DFT results

Within PBEsol, a zinc-for-boron substitution in cubic boron nitride (defect charge of -1) is found to have a direction-independent on-site spring constant k of zinc of 29.2 eV/Å². Within r2SCAN, interstitial zinc in cubic boron arsenide (defect charge of +2) is found to have a direction-independent on-site spring constant k of zinc of 10.4 eV/Å². Interstitial zinc in gallium nitride (defect charge of +2) was studied in r2SCAN, where its on-site IFC of Zn (softest axis) equals 9.8 eV/Å², its middle eigenvalue of the on-site force-constant matrix of Zn equals 15.8 eV/Å² and its Zn self-force constant along the stiffest principal axis equals 15.8 eV/Å². Within PBEsol, a zinc-for-gallium substitution in α-gallium oxide (R-3c) (defect charge of -1) is found to have an on-site IFC of Zn (softest axis) of 7.0 eV/Å², a middle eigenvalue of the on-site force-constant matrix of Zn of 12.7 eV/Å² and a Zn self-force constant along the stiffest principal axis of 12.7 eV/Å².